Computed values

optB88-vdW predicts that the (100) surface of Ga2AlSb3 [Imm2] (6.5 Å film) has an electron affinity of 4.6 eV.

PET-OMAD-S (machine-learned potential) predicts that BeGeAs$_{2}$ [R3m, No. 160] has a formation energy of -0.1 eV/atom.

HSE06@PBE gives the (110) thortveitite-type Y$_{2}$Si$_{2}$O$_{7}$ surface (16.1-Å-thick slab) a calculated smallest direct gap of 5.984 eV.

DFT-PBEsol predicts that a neutral vacant Al site (site 4 of 4) in ordered In$_{0.2}$Al$_{0.8}$Sb [P1, No. 1] (simulation box of 30 atoms) has a mean outward shift of the defect site's first shell of neighbours of -0.504 Å and a largest shift of a host atom of 2.030 Å.

DFT-PBEsol predicts that the (001) FeTi$_{2}$S$_{2}$Se$_{2}$ surface [C2/m, No. 12] (5.2-Å-thick slab) (remark: doubtful) has a work function of 5.0 eV.

DFT-r2SCAN predicts that the (110) SC16 GaAs surface [Pa$\bar{3}$, No. 205] (4.9-Å-thick slab) (remark: doubtful: the cells may differ in a second way, such as a distortion that only some of them made, so their differences needn't come from the stated change) has an electron affinity of 4.3 eV. As measured, GaAs (F-43m) has an electron affinity of 4.07 eV (single crystal, (110) face, photoelectric threshold minus gap).

SevenNet-l3i5 (machine-learned potential) predicts that ordered Ge$_{1.5}$Si$_{1.5}$N$_{4}$ [P31c, No. 159] has a bulk modulus of 182 GPa.

DFT-PBEsol predicts that a (001) surface slab of NiS (approx. thickness 14 Å, Se instead of the outermost S) has a density of states within about 0.2 eV of the Fermi level of 0.736 states/eV per atom.